Computed values

r2SCAN gives Sc$_2$Tc$_3$Si (#194) an electrical resistivity of a square nanowire 8 nm wide at 300 K (r2SCAN) of 36.5 uOhm cm.
r2SCAN predicts that MgCu$_2$Ge (#63) has an electrical resistivity of a square nanowire 8 nm wide at 300 K (r2SCAN) of 12.8 uOhm cm.
r2SCAN predicts that KNaTaWO$_6$ (#160) has an electrical resistivity of a square nanowire 8 nm wide at 300 K (r2SCAN) of 40.6 uOhm cm.
r2SCAN gives RuOs$_3$Si$_4$ (#229) an electrical resistivity of a square nanowire 8 nm wide at 300 K (r2SCAN) of 19.0 uOhm cm.
r2SCAN gives PdPtHg$_2$ (#139) an electrical resistivity of a square nanowire 8 nm wide at 300 K (r2SCAN) of 13.3 uOhm cm.
r2SCAN gives HfGeSi (#63) an electrical resistivity of a square nanowire 8 nm wide at 300 K (r2SCAN) of 34.1 uOhm cm.
r2SCAN predicts that Ru$_3$OsSi$_4$ (#229) has an electrical resistivity of a square nanowire 8 nm wide at 300 K (r2SCAN) of 21.0 uOhm cm.
r2SCAN gives Pt$_2$Au$_4$Ga (#139) an electrical resistivity of a square nanowire 8 nm wide at 300 K (r2SCAN) of 18.2 uOhm cm.
r2SCAN gives YMg3Hf12C4N12 (Im-3m) an electrical resistivity of a square nanowire 8 nm wide at 300 K (r2SCAN) of 32.9 uOhm cm.
r2SCAN predicts that Mg$_2$Ni$_9$Ge$_7$ (#164) has an electrical resistivity of a square nanowire 8 nm wide at 300 K (r2SCAN) of 16.3 uOhm cm.
r2SCAN gives Mg$_3$Zr$_8$N$_{11}$ (#166) an electrical resistivity of a square nanowire 8 nm wide at 300 K (r2SCAN) of 47.2 uOhm cm.
r2SCAN predicts that PtGa (Pnma) has an electrical resistivity of a square nanowire 8 nm wide at 300 K (r2SCAN) of 17.4 uOhm cm.
r2SCAN gives MoZn$_2$ (#194) an electrical resistivity of a square nanowire 8 nm wide at 300 K (r2SCAN) of 42.6 uOhm cm.
r2SCAN gives ScHf$_4$Ag$_2$B$_8$ (#156) an electrical resistivity of a square nanowire 8 nm wide at 300 K (r2SCAN) of 43.7 uOhm cm.
r2SCAN predicts that HoNbB$_4$ (#191) has an electrical resistivity of a square nanowire 8 nm wide at 300 K (r2SCAN) of 22.1 uOhm cm.
r2SCAN gives pyrite-type rhodium ditelluride an electrical resistivity of a square nanowire 8 nm wide at 300 K (r2SCAN) of 67.3 uOhm cm.
r2SCAN predicts that ScZrInN (P63mc) has an electrical resistivity of a square nanowire 8 nm wide at 300 K (r2SCAN) of 20.5 uOhm cm.
r2SCAN gives PtHg$_2$ (#123) an electrical resistivity of a square nanowire 8 nm wide at 300 K (r2SCAN) of 22.3 uOhm cm.
r2SCAN predicts that D1a WNi$_4$ has an electrical resistivity of a square nanowire 8 nm wide at 300 K (r2SCAN) of 28.3 uOhm cm.
r2SCAN gives CaRh$_3$Ga$_2$ (#191) an electrical resistivity of a square nanowire 8 nm wide at 300 K (r2SCAN) of 12.5 uOhm cm.
r2SCAN gives LiNi2Al (I4/mmm) an electrical resistivity of a square nanowire 8 nm wide at 300 K (r2SCAN) of 8.8 uOhm cm.
r2SCAN predicts that LuMgZn$_2$ (#225) has an electrical resistivity of a square nanowire 8 nm wide at 300 K (r2SCAN) of 19.3 uOhm cm.
r2SCAN predicts that ordered Hf$_{0.5}$Ti$_{0.5}$B$_2$ (#71) has an electrical resistivity of a square nanowire 8 nm wide at 300 K (r2SCAN) of 28.4 uOhm cm.
r2SCAN gives Cu$_3$SiS$_4$ (#121) an electrical resistivity of a square nanowire 8 nm wide at 300 K (r2SCAN) of 82.1 uOhm cm.
r2SCAN gives Ni$_2$Be$_2$P (#156) an electrical resistivity of a square nanowire 8 nm wide at 300 K (r2SCAN) of 20.0 uOhm cm.
r2SCAN predicts that Sc$_6$ZrN$_7$ (#139) has an electrical resistivity of a square nanowire 8 nm wide at 300 K (r2SCAN) of 44.2 uOhm cm.
r2SCAN gives Ti$_3$BeB$_5$ (#155) an electrical resistivity of a square nanowire 8 nm wide at 300 K (r2SCAN) of 19.9 uOhm cm.
r2SCAN predicts that PrNi$_2$AlSi$_2$ (#65) has an electrical resistivity of a square nanowire 8 nm wide at 300 K (r2SCAN) of 28.5 uOhm cm.
r2SCAN gives Ti$_2$Nb$_2$C$_3$Cl$_2$ (#164) an electrical resistivity of a square nanowire 8 nm wide at 300 K (r2SCAN) of 67.7 uOhm cm.
r2SCAN predicts that Na$_2$BaO (#129) has an electrical resistivity of a square nanowire 8 nm wide at 300 K (r2SCAN) of 24.6 uOhm cm.
r2SCAN gives LuHfN$_2$ (#166) an electrical resistivity of a square nanowire 8 nm wide at 300 K (r2SCAN) of 26.3 uOhm cm.
r2SCAN predicts that SrPd$_2$Ge (#166) has an electrical resistivity of a square nanowire 8 nm wide at 300 K (r2SCAN) of 16.1 uOhm cm.